DFT-PBEsol run on bare Si(001)-2×1, band of the Si-Si stretch of Si bonded to two Cl and two Si (mixed with the motion of the slab's own bonds; the lower in wavenumber of 2 such; one mode per cell) at the reacting site after the step SiCl2(g) → SiCl2* (at the two atoms of one dimer (bare Si and bare Si)), in-plane cell area of 2.4 nm² (remark: the product may have lower forms; less sure, as it couples to atoms that were held) finished: harmonic vibrational wavenumber ν̃ = 424 cm⁻¹
r2SCAN+rVV10 run on α-cristobalite SiO2(101) with 4.9 single silanols per nm², band of the antisymmetric C-H stretch of CH3 bonded to C (2 modes per cell) at the reacting site after the step O-H* + Si(nPr)(OMe)3 → O-Si(nPr)(OMe)2* + MeOH, 1.6 nm² cell (remark: such values missed their lab check in r2SCAN+rVV10; the product may have lower forms) finished: harmonic vibrational frequency (intensity-weighted average) = 3088 cm⁻¹, Morse-estimated fundamental ν01 = 2962 cm⁻¹, ω_harm (D in place of H) = 2286 cm⁻¹